DFT results

According to r²SCAN+rVV10, the Mo/o-Hf0.5Zr0.5O2/Mo stack in short circuit ((001)-oriented Pca2_1 film, (110)-oriented metal) (8 cation planes thick, ordered alloy, bcc Mo strained to fit the film, abrupt single-domain model, polarization counted from cubic fluorite, with 1/2 O removed for each outermost cation at its top interface) (remark: not checked against measurements; such voltages were far off in lab checks, mostly with the wrong sign) has an internal bias voltage at zero displacement field (top minus bottom electron barrier height) of -0.31 V.